Computed values

With PBEsol, we obtain for Ba2BeN2 (I4/mmm) (+1.5% uniaxial strain along [100], other dimensions held) (remark: doubtful) a mean electronic relative permittivity of 6.698 and a long-wavelength refractive index (mean over directions) of 2.588.